DFT results

Mg$_4$Se$_3$O in Pm$\bar{3}$m by PBEsol (remark: doubtful: the cell and its end members may not have kept one structure) -> enthalpy of mixing ΔH$_{mix}$ from the Fm$\bar{3}$m end members MgO and MgSe 344.6 meV atom⁻¹